Calculated properties

Calculations on interstitial H in amorphous In-W-Zn oxide (In:W:Zn = 3:1:2) (charge -1, as a hydroxyl whose O is bonded to In at 2.21 Å, In at 2.27 Å, Zn at 2.27 Å, with the next O 1.71 Å from H) with r2SCAN (remark: a learned potential made the glass; this method's wavenumbers just missed their lab check) yield a harmonic O-H stretch wavenumber of 3439 cm-1, a O-H bond length of 0.979 Å and a Bader charge of H of 0.60 e. With r2SCAN, we obtain for H at an interstitial site in amorphous Ga-Sn-Zn oxide (Ga:Sn:Zn = 1:2:4 at. ratio) (H in a hydroxyl, charge state q = -1, hydroxyl O attached to Ga at 1.98 Å and to Zn at 1.99 Å, next O 2.28 Å from this H) (remark: a learned potential made the glass; this method's wavenumbers just missed their lab check) a harmonic O-H stretch wavenumber of 3712 cm-1, a O-H bond length of 0.966 Å and a Bader charge of H of 0.55 e. With r2SCAN, we obtain for interstitial hydrogen in low-density amorphous InGaZnO4 (5.24 g/cm³) (H in a hydroxyl, charge state q = +1, hydroxyl O attached to Zn at 1.90 Å and to In at 2.14 Å, next O 2.15 Å from this H) (remark: a learned potential made the glass; this method's wavenumbers just missed their lab check) a harmonic O-H stretch wavenumber of 3623 cm-1, a O-H bond length of 0.972 Å and a Bader charge of H of 0.62 e. With r2SCAN, we obtain for interstitial H in amorphous In-Sn-Zn oxide (In:Sn:Zn = 3:1:2) (charge -1, as a hydroxyl whose O is bonded to Zn at 2.03 Å, In at 2.29 Å, In at 2.35 Å, with the next O 1.64 Å from H) (remark: a learned potential made the glass; this method's wavenumbers just missed their lab check) a harmonic O-H stretch wavenumber of 2976 cm-1, a O-H bond length of 1.002 Å and a Bader charge of H of 0.61 e.